{"formula": "cubic ordered RuGa0.5Al0.5", "sg": "Fm-3m", "xc": "TPSS", "volume [Å³/atom]": 13.5}
{"formula": "rhombohedral ordered In1.5Ga0.5S1.5Se1.5", "sg": "R3", "case": "-2% biaxial strain in the (0001) plane", "xc": "PBEsol", "volume [Å³/atom]": 22.1}